rhombohedral LuBiC₃N₆ (R3, #146), under biaxial strain of -2% in the (0001) plane by LAK -> electron effective mass 1.27 m_e
cubic YCoZn₄ (F4̄3m, #216), at 10 GPa by r²SCAN -> electron effective mass 0.71 m_e
monoclinic Cu₂CdSiS₂Te₂ (C2, #5) by MS-PBEl -> electron effective mass 0.14 m_e
hexagonal CsAs₄N₃O₆ (P6/mmm, #191), +5.4% [11̄00]/[112̄0] shear strain by GAM -> electron effective mass 0.46 m_e
Lu2CCl2 (R-3m), at 1 GPa by HSE06+D3 -> electron effective mass 0.51 m_e
monoclinic Ga₄B₄As₆BiSb (Pm, #6) by MGGAC -> electron effective mass 0.17 m_e
SrClI (C2/m) by vdW-DF2 -> electron effective mass 0.33 m_e
BeCl2 (Ibam), on the lattice of BeBr2 by rev-vdW-DF2 -> electron effective mass 0.47 m_e